Calculated properties

r2SCAN+rVV10 run on P6₄22 tantalum disilicide (0001) deposited on I4/mcm copper dialuminide (110) finished: W_sep = 3.50 J m⁻², closest atomic contact across the interface = 2.46 Å, work function of TaSi₂ minus that of CuAl₂ = -0.12 eV
dielectric-dependent PBE0 run on amorphous Ge2Y2O7 on Si (remark: a learned potential made the glass; this method failed its lab check) finished: calculated insulator band gap = 6.034 eV
r2SCAN+rVV10 run on P21/c Ba3P14(10-1) on P-3m1 SnS2(0001) finished: W_sep = 0.24 J m⁻², closest atomic contact across the interface = 3.03 Å, interfacial dipole shift = -1.52 eV
HSE06+SOC run on In₀.₁₈₇₅Al₀.₃₇₅Ga₀.₄₃₇₅N/gallium nitride heterojunction, pseudomorphic on GaN(10−10) (remark: this method failed a lab check: barrier for holes) finished: VBM of In₀.₁₈₇₅Al₀.₃₇₅Ga₀.₄₃₇₅N relative to GaN = -0.100 eV
r2SCAN with HSE06 band edges run on silicon(100) contacted by titanium monosilicide, with Y segregated at the interface (remark: this method failed its lab check) finished: n-SBH = 0.34 eV, p-SBH = 0.78 eV
r2SCAN+rVV10 with HSE06 band edges run on F-43m indium arsenide (110)/Cmce LaOS(201) heterojunction finished: VBM of InAs relative to LaOS = 0.51 eV, CBM of InAs relative to LaOS = -1.71 eV
r2SCAN+rVV10 run on Fm-3m Pb(110) on Pna21 ZnSiN2(010) (remark: this method failed a lab check: work of separation) finished: W_sep = 0.82 J m⁻²
r2SCAN with HSE06 band edges run on diamond(111) contacted by aluminum (remark: this method failed its lab check) finished: n-SBH = 4.21 eV, p-SBH = 1.09 eV [lab value: Al on C (diamond): Schottky barrier for holes 0.85 eV (hydrogen-terminated surface)]
r2SCAN+rVV10 run on Ca-terminated orthorhombic perovskite-structured calcium stannate (010)–tin(100) interface (remark: this method failed a lab check: a work of adhesion's change between two substrates) finished: W_sep = 0.62 J m⁻², interfacial work of adhesion (bounded above by 2γ of the metal) = 0.62 J m⁻², contact angle θ = 87 deg
r2SCAN+rVV10 with HSE06 band edges run on I-42d silver gallium sulfide (110) contacted by Pnma Ir₂Si(001) (remark: this method failed a lab check: a barrier's change between two metals on one substrate) finished: n-SBH = 0.91 eV, p-SBH = 1.36 eV
r2SCAN+rVV10 with HSE06 band edges run on 4H silicon carbide (11-20)/C2/c bismuth dioxide (100) heterojunction finished: VBM of SiC relative to BiO₂ = 0.06 eV, CBM of SiC relative to BiO₂ = 0.89 eV
r²SCAN run on interfacial Mg_Ge or Mg_Si defect in the Ge/Si(110) heterostructure, 1.59 × 10¹⁴ atoms per square centimeter finished: E_seg (from bulk Si) = -0.99 eV, E_seg (from bulk Ge) = 0.08 eV, transfer energy from bulk Si to bulk Ge = -1.07 eV